Simulation summary

Within r²SCAN molecular dynamics, a recoiling In atom in GaInAs$_2$ (CuAu-type ordered zincblende, As_4 first-neighbour shell, 144 atoms, T = 0 K, direction [0.59 -0.24 1] at 47° to the closest bond, passing 1.1 Å from the As atom 4.7 Å ahead, one MD run with a 13.1 eV recoil) is found to have a kinetic energy of the struck atom (at 76.1 fs) of 2.98 eV, a kinetic energy of the struck atom (at 111.08 fs) of 0.76 eV, a kinetic energy of the struck atom (at 169.88 fs) of 0.33 eV, a kinetic energy of the struck atom (at 252.38 fs) of 0.24 eV, a kinetic energy of the struck atom (at 376.92 fs) of 0.19 eV and a kinetic energy of the struck atom (at 556.92 fs) of 0.08 eV.
A recoiling B atom in cubic BN [No. 216] (PKA coordinated by 4 N, 184-atom supercell, 0 K, recoil about 3° off [110] and 38° from the direction to a bonded neighbor, impact parameter 0.1 Å with the B atom 2.5 Å ahead, single trajectory, PKA energy 27.1 eV) was studied in r²SCAN molecular dynamics, where its kinetic energy of the struck atom (at 23.72 fs) equals 1.08 eV, its kinetic energy of the struck atom (at 35.09 fs) equals 0.32 eV, its kinetic energy of the struck atom (at 52.34 fs) equals 0.03 eV, its kinetic energy of the struck atom (at 77.36 fs) equals 0.05 eV and its kinetic energy of the struck atom (at 114.63 fs) equals 0.10 eV.